Simulation summary

We ran r²SCAN on a HfCu<sub>2</sub>(110) slab in I4/mmm, tetragonal and found that its surface energy γ is 1.62 J/m2. When a Be<sub>2</sub>GeSiP<sub>4</sub>(110) slab in I-42m, tetragonal is calculated with r2SCAN+rVV10 (remark: may be polar), the surface energy γ is 1.48 J/m2. When the (213) surface of RbReO4 in I41/a is calculated with r2SCAN+rVV10, the surface energy γ is 0.34 J/m2. We ran r²SCAN on a HfRh(010) slab in Cmcm, orthorhombic and found that its surface energy γ is 1.67 J/m2. We ran r²SCAN on a Sc<sub>3</sub>Ti<sub>2</sub>Ge<sub>3</sub>(130) slab in Cmcm, orthorhombic and found that its surface energy γ is 1.29 J/m2. We ran r²SCAN on a RbInO<sub>2</sub>(110) slab in Pna2<sub>1</sub>, orthorhombic and found that its surface energy γ is 0.70 J/m2. When a Ti<sub>5</sub>NbC<sub>4</sub>(101) slab in C2/m, monoclinic is calculated with r²SCAN, the surface energy γ is 2.17 J/m2. We ran r²SCAN on a Li<sub>2</sub>PtAl<sub>2</sub>(001) slab in I4/mmm, tetragonal and found that its surface energy γ is 0.48 J/m2. We ran r²SCAN on the (041) surface of Be9Zn3As4Te6 in C222 and found that its surface energy γ is 0.53 J/m2. We ran r2SCAN+rVV10 on a Na<sub>4</sub>TeO<sub>5</sub>(001) slab in P-1, triclinic and found that its surface energy γ is 0.88 J/m2. When a Li<sub>4</sub>Ta<sub>3</sub>Mo<sub>4</sub>Re<sub>3</sub>N<sub>16</sub>(101) slab in Amm2, orthorhombic is calculated with GGA-PBEsol (remark: may be polar), the surface energy γ is 2.32 J/m2. We ran r²SCAN on a SrAl<sub>2</sub>ThO<sub>6</sub>(310) slab in I4/mmm, tetragonal (remark: may be polar) and found that its surface energy γ is 1.84 J/m2.